| compound | space group | system | method | remark | result |
|---|---|---|---|---|---|
| amorphous Al2O3 with 7.2×10¹⁴ OH/cm² | - | reaction OH* + pyrrole → NC4H4* + H2O, cell footprint 1.11 nm² | ωB97M-V//r²SCAN+rVV10 | not checked against measurements; one patch of a glass that a learned potential made; other bonds change too; the slab has a lower form | final-state energy with products adsorbed, relative to reactants at infinite separation -0.09 eV; reaction energy including product desorption, relative to the separated reactants 0.94 eV; desorption energy of the gaseous by-product 1.03 eV |
| tetragonal SrTiO3 | I4/mcm | Al on Ti's site, charge 0, spin 1/2, about C1 symmetry, nucleus: O with 1 Al at 1.92 Å, 1 Ti at 2.16 Å and 3 Sr at 2.75 to 2.81 Å, with the most spin | hybrid DFT (HSE06) | this charge is never the stable one; some of the distortion may be the host's own | isotropic hyperfine parameter a for ¹⁷O -40.5 MHz; anisotropic part b of the ¹⁷O hyperfine interaction (A∥ = a_iso + 2b) -108 MHz; ¹⁷O nuclear quadrupole coupling e²Qq/h -12.9 MHz; quadrupole asymmetry parameter 0.29; integrated spin magnetization in the atom's Voronoi volume 0.720 electrons; l = 0 projected spin population in the atom's PAW sphere 0.010 electrons |
| reaction WHCp2* → WH(Cp)* + (Cp)* on W(110) | - | - | RPBE//rev-vdW-DF2 | - | barrier height from the adsorbed reactant to the transition state 0.10 eV |
| gas-phase dissociation SiH(NMe2)2⁻ → Si(NMe2)2 + H⁻ | - | - | ωB97M-V//ωB97X-D3(BJ) | not checked against measurements | dissociation energy D_0 2.10 eV |